| compound | symmetry | case | theory | remark | result |
|---|---|---|---|---|---|
| CaGe2O5 | P-1 | H substituting for O (site 1 of 5), 1 in 20 | DFT-HSE06 | doubtful: it includes the strain energy of another functional's geometry | substitution energy 4.44 eV |
| RuOsTe4 | P2/m, monoclinic | - | SG4 | - | electron effective mass 0.68 electron masses |
| AlB2-type TiB2 | P6/mmm | Bi substituting for Ti, 1 in 8 | rMS-RPBEl | - | density of states within about 0.4 eV of the Fermi level 0.220 states/eV per atom |
| K2NbSnO6 | Fm-3m, cubic | - | WC | - | density of states within about 0.4 eV of the Fermi level 0.495 states/eV per atom |
| ZrTa2Ir9 | P4/mmm | neutral Ir vacancy (site 4 of 4), 24-atom cell | BEEF-vdW | - | density of states within about 0.4 eV of the Fermi level 0.645 states/eV per atom |
| Mn2CoSb | F-43m | (110) surface, 6.3 Å film | DFT-r2SCAN | - | density of states within about 0.2 eV of the Fermi level 0.400 states/eV per atom; spin polarisation near the Fermi level 13.44 %; largest spin moment on one atom 3.865 μB |
| U2OsAl3 | P63/mmc | - | DFT-HSE06 | - | density of states within about 0.4 eV of the Fermi level 0.508 states/eV per atom; spin polarisation near the Fermi level 44.16 %; largest spin moment on one atom 2.391 μB |
| P (phosphorus) | Amm2, orthorhombic | neutral monovacancy (site 1 of 4), 24-atom simulation cell | rVV10 | doubtful | net spin moment of the cell 0.481 μB; largest spin moment on one atom 0.069 μB |